DFT results

At the PET-MAD-S 1.6 (machine-learned potential) level, a neutral P interstitial in Al3PAsSb (C2221) (24-atom cell, from the pure elements) shows an E_form of 2.61 eV. At the PBEsol level, Ni5Ti (F-43m, no. 216) shows an E_form of -0.24 eV/atom. At the HSE06 level, a neutral Xe interstitial in BaPbOsO6 (P312) (27-atom cell, from the pure elements) shows an E_form of 2.20 eV. According to PBEsol, the AlGa4AsSb4 (010) surface (Cm, no. 8) (4.3 Å film) has a CBM depth below vacuum of 3.85 eV. According to r2SCAN, the point defect Pb_Zr in ZrLaN2 (R-3m, no. 166) (1 in 7) has an electronic density of states near the Fermi level (within about 0.4 eV) of 0.261 states/eV per atom. According to HSE06, Fr2AsP2 (Fmmm) has a theoretical largest energy gap near the Fermi level of 1.154 eV and a theoretical energy of the lowest unoccupied state relative to the highest occupied state of 1.154 eV. At the PBEsol level, the neutral point defect V_C (next to 2 Mo, 1 Nb and 3 Ti) in Mo3NbTi4C4 (R3m, no. 160) (24-atom cell, from the pure elements) shows an E_form of 2.02 eV. At the HSE06 level, a (10-10) film of Sr2CaAg6 (about 7 Å thick ({11-20} on the underlying hexagonal axes), with Cu for the outermost Ag) (remark: doubtful) shows an electronic density of states near the Fermi level (within about 0.2 eV) of 0.238 states/eV per atom. At the HSE06+D3(BJ) level, Ca2FeO3Br (P4/nmm) (remark: not the ground state) shows a maximum atom-resolved spin moment of 4.027 μ_B. At the BLYP level, Ir substituting for Rh (8-fold site) in Rh3NiZn4 (P4/mmm) (1 in 12) (remark: doubtful: it includes the strain energy of another functional's geometry) shows a substitution energy of 0.42 eV. At the HSE06 level, the TiTl2Cl2Br4 (001) surface (C2/m, no. 12) (11.7 Å film) shows an ionisation energy of 7.39 eV. According to PBEsol, CsICl6 (R-3m, no. 166) (remark: doubtful) has an effective mass of electrons of 0.74 mₑ. According to HSE06, the point defect Zn_Al (site 2 of 2) in AlInO3 (R3, no. 146) (1 in 8) has a theoretical largest energy gap near the Fermi level of 3.254 eV, a theoretical energy of the lowest unoccupied state relative to the highest occupied state of 0.417 eV, a total spin magnetic moment of the cell of 1 μ_B and a maximum atom-resolved spin moment of 0.158 μ_B. At the HSE06 level, FeB-type TiB shows an electronic density of states near the Fermi level (within about 0.4 eV) of 0.355 states/eV per atom. According to HSE06, a sheet of CoTeI (C2/m, no. 12) (2 layers) has a theoretical Eg^dir of 1.573 eV. According to r2SCAN, Al4CuZnO8 (F-43m, no. 216) has an electronic density of states near the Fermi level (within about 0.4 eV) of 0.222 states/eV per atom, a spin polarization P close to the Fermi level of -97.94 %, a maximum atom-resolved spin moment of 0.649 μ_B and a mixing energy relative to ZnAl2O4 and CuAl2O4 in the Fd-3m structure of 2.642 meV per atom. According to MACE-MPA-0 (machine-learned potential), Sr2Sb2O4BrCl (Pm, no. 6) has an E_form of -2.19 eV/atom. At the PET-OMAD-S (machine-learned potential) level, HfSc2Ge2 (P4/mbm, no. 127) shows an E_form of -0.79 eV/atom. According to PBEsol, the NiCoFeMn (11-20) surface (P3m1, no. 156) (7.3 Å film) (remark: doubtful: the cells may differ in a second way, such as a distortion that only some of them made, so their differences needn't come from the stated change) has an electronic density of states near the Fermi level (within about 0.2 eV) of 1.312 states/eV per atom, a spin polarization P close to the Fermi level of -21.87 % and a maximum atom-resolved spin moment of 3.358 μ_B. At the HSE06 level, Zn2CdRb2O4 (C2/m, no. 12) shows a theoretical largest energy gap near the Fermi level of 2.593 eV and a theoretical energy of the lowest unoccupied state relative to the highest occupied state of 2.593 eV. At the vdW-DF-cx level, Mo substituting for Ir in fcc Ir (Fm-3m) (1 in 27) shows an electronic density of states near the Fermi level (within about 0.4 eV) of 0.838 states/eV per atom. At the LDA level, the neutral point defect Y_i in Y2Ge3 (Immm, no. 71) (25-atom cell, Y-rich) (remark: doubtful: it includes the strain energy of another functional's geometry) shows an E_form of 0.84 eV. According to PBEsol+DMFT, AlFe2Ba3O9 (P-3m1, no. 164) has a maximum PM-phase persistent d-shell moment of 3.449 μ_B and a highest instantaneous on-site magnetic moment of the d electrons of 3.653 μ_B. At the HSE06 level, the point defect Mn_Ir in NiIrV6 (Pm-3, no. 200) (1 in 4) shows an electronic density of states near the Fermi level (within about 0.4 eV) of 0.631 states/eV per atom. According to HSE12, the α-TeVO4 (001) surface (6.0 Å film) has a maximum atom-resolved spin moment of 0.798 μ_B. At the PBEsol level, the PdMoHf2 (110) surface (P4/mmm, no. 123) (9.3 Å film) shows an electronic density of states near the Fermi level (within about 0.2 eV) of 1.070 states/eV per atom. At the MVS level, the Ni3PtSi4 (010) surface (P2_1/m, no. 11) (8.5 Å film) shows an electronic density of states near the Fermi level (within about 0.2 eV) of 0.303 states/eV per atom. At the r2SCAN level, the point defect Cl_Se in Ca4N2Se (Cmcm, no. 63) (1 in 4) shows a total spin magnetic moment of the cell of 0.927 μ_B and a maximum atom-resolved spin moment of 0.073 μ_B. According to MACE-MPA-0 (machine-learned potential), the point defect Si_As (9-fold site) in Rh6CaAs4 (P-6m2, no. 187) (1 in 12) has a substitution energy of -1.14 eV. At the PBEsol level, NiPt2Mg (I4/mmm, no. 139) shows an elastic modulus C12 of 167.0 GPa, an elastic modulus C13 of 149.5 GPa, an elastic modulus C33 of 231.7 GPa, an elastic modulus C44 of 96.41 GPa, a maximum atom-resolved spin moment of 0.729 μ_B and a Poisson's ratio (Hill) of 0.320. According to WC, RhAl8 (I4/mmm) (remark: doubtful: it includes the strain energy of another functional's geometry) has an E_form of -0.23 eV/atom. According to r²SCAN+D4, the (100) surface of NaBeP (P4/nmm) (5.6 Å film) has a CBM depth below vacuum of 2.81 eV.